Simulation summary

rSCAN gives hexagonal WO3 [P6/mmm, no. 191] (at a pressure of 8 GPa) (remark: doubtful: it includes the strain energy of another functional's geometry) a ΔH relative to P4/ncc of 117.2 meV atom⁻¹.